Calculated properties

InGaZnO₄ (amorphous, low density, 5.24 g/cm³), Ga atom (bonded to 4 O at 1.77 to 1.94 Å), defect-free, quenched sample 7 / HSE06 on r²SCAN geometries (remark: such values missed their lab check; a learned potential made the glass) / nuclear quadrupole coupling constant C_Q of ⁷¹Ga -29.1 MHz